Calculated properties

Crystal & Space group & Method & Result \\
\hline
monazite-type CaSeO4 & P21/c & r²SCAN & rms displacement u$_{rms}$ of Ca along [100] at T = 298 K 0.101 Å; rms displacement of Ca along the b axis at 298 K 0.095 Å; Ca c-axis RMS displacement at 298 K 0.097 Å; rms displacement u$_{rms}$ of Se along [100] at T = 298 K 0.077 Å; rms displacement of Se along the b axis at 298 K 0.081 Å; Se c-axis RMS displacement at 298 K 0.079 Å \\
inverse spinel CuFe2O4 & Imma & r2SCAN+U & rms displacement u$_{rms}$ of O along [100] at T = 298 K 0.072 Å; rms displacement of O along the b axis at 298 K 0.073 Å; O c-axis RMS displacement at 298 K 0.082 Å \\
Cr$_2$F$_5$ & C2/c & r2SCAN+U & rms displacement u$_{rms}$ of Cr along [100] at T = 298 K 0.100 Å; rms displacement of Cr along the b axis at 298 K 0.081 Å; Cr c-axis RMS displacement at 298 K 0.081 Å; rms displacement u$_{rms}$ of F along [100] at T = 298 K 0.135 Å; rms displacement of F along the b axis at 298 K 0.115 Å; F c-axis RMS displacement at 298 K 0.129 Å \\
Sr7Hf(BO3)6 & R-3 & r²SCAN & O c-axis RMS displacement at 298 K 0.102 Å; rms vibrational amplitude of oxygen in a direction perpendicular to c at 298 K 0.112 Å \\
K$_2$CO$_3$ & P2$_1$/c & r²SCAN & rms displacement u$_{rms}$ of O along [100] at T = 298 K 0.129 Å; rms displacement of O along the b axis at 298 K 0.136 Å; O c-axis RMS displacement at 298 K 0.178 Å \\
RbSm$_2$Ag$_3$Se$_5$ & Cmcm & r2SCAN+rVV10 & rms displacement u$_{rms}$ of Sm along [100] at T = 298 K 0.094 Å; rms displacement of Sm along the b axis at 298 K 0.107 Å; Sm c-axis RMS displacement at 298 K 0.092 Å; rms displacement u$_{rms}$ of Se along [100] at T = 298 K 0.103 Å; rms displacement of Se along the b axis at 298 K 0.103 Å; Se c-axis RMS displacement at 298 K 0.101 Å \\
LiCo(SO$_4$)F & P$\bar{1}$ & r2SCAN+U & rms displacement u$_{rms}$ of F along [100] at T = 298 K 0.107 Å; rms displacement of F along the b axis at 298 K 0.104 Å; F c-axis RMS displacement at 298 K 0.084 Å \\
ScSnMoO$_6$ & P4$_2$nm & r2SCAN+U & O c-axis RMS displacement at 298 K 0.067 Å; rms vibrational amplitude of oxygen in a direction perpendicular to c at 298 K 0.077 Å \\
Ag2CdSiSe2S2 & Fmm2 & r²SCAN & rms displacement u$_{rms}$ of Ag along [100] at T = 298 K 0.227 Å; rms displacement of Ag along the b axis at 298 K 0.191 Å; Ag c-axis RMS displacement at 298 K 0.179 Å; rms displacement u$_{rms}$ of Cd along [100] at T = 298 K 0.146 Å; rms displacement of Cd along the b axis at 298 K 0.138 Å; Cd c-axis RMS displacement at 298 K 0.165 Å \\
NiCrO4 & Cmcm & r2SCAN+U & rms displacement u$_{rms}$ of Ni along [100] at T = 298 K 0.072 Å; rms displacement of Ni along the b axis at 298 K 0.074 Å; Ni c-axis RMS displacement at 298 K 0.071 Å; rms displacement u$_{rms}$ of Cr along [100] at T = 298 K 0.060 Å; rms displacement of Cr along the b axis at 298 K 0.066 Å; Cr c-axis RMS displacement at 298 K 0.073 Å \\
Ti3O & P-31c & r²SCAN & Ti c-axis RMS displacement at 298 K 0.061 Å; rms vibrational amplitude of titanium in a direction perpendicular to c at 298 K 0.065 Å; O c-axis RMS displacement at 298 K 0.064 Å; rms vibrational amplitude of oxygen in a direction perpendicular to c at 298 K 0.069 Å \\
ReO$_2$Cl$_3$ & Pnnm & r2SCAN+rVV10 & rms displacement u$_{rms}$ of Re along [100] at T = 298 K 0.138 Å; rms displacement of Re along the b axis at 298 K 0.113 Å; Re c-axis RMS displacement at 298 K 0.147 Å; rms displacement u$_{rms}$ of O along [100] at T = 298 K 0.180 Å; rms displacement of O along the b axis at 298 K 0.155 Å; O c-axis RMS displacement at 298 K 0.167 Å \\